CdMgTe$_{2}$ [R$\bar{3}$m]; GGA-PBEsol; mass per unit volume: 6.132 g/cc; mean nearest-neighbor separation: 2.973 Å; lattice parameter a: 4.216 Å; length of lattice vector c: 20.68 Å; average Mg-site bond length (6 nearest neighbors): 2.963 Å